Calculated properties

We ran PET-OMat-S (machine-learned potential) on Au₂ZnSiTe₄ (space group I-4) (remark: without LO-TO splitting) and found that its highest optical phonon frequency at Γ is 309 cm⁻¹.

When ordered CaSi₀.₅Ge₁.₅O₅ (space group P-1) is calculated with DFT-PBEsol, the calculated energy gap is 2.9 eV.

When CsRbLa2O4 (space group P-6m2) is calculated with DFT-r2SCAN, the wavenumber of the lowest-lying optical phonon at the Brillouin zone centre (negative if imaginary) is 35.48 cm⁻¹, the mean phonon thermal conductivity κph at a temperature of 300 K is 4.406 W m-1 K-1, the κ_lat ⊥ c at 300 K is 5.357 W m-1 K-1, the c-axis κ_lat at 300 K is 2.502 W m-1 K-1 and the isotopically pure lattice thermal conductivity κ_pure at 300 K, averaged over x, y and z is 4.418 W m-1 K-1.

We ran DFT-r2SCAN on RuCu2Ag (space group F-43m) (remark: without LO-TO splitting) and found that its highest optical phonon frequency at Γ is 207 cm⁻¹.